First-principles data

* [Pt(C$_{2}$H$_{7}$NO)$_{2}$]²⁺ dissolved in water, square planar, singlet, ligand bound by 2 alcohol OH and 2 amine N, protonated at coordinated alcohol O ×2; ligand, in any protonation state: ethanolamine: B3LYP-D4/C-PCM with 12 explicit outer waters mean bond length from Pt to the ligand's amine N 2.032 Å, mean bond length from Pt to the ligand's alcohol OH 2.086 Å, number of hydrogen bonds donated to the outer waters 6, number of hydrogen bonds accepted from the outer waters 1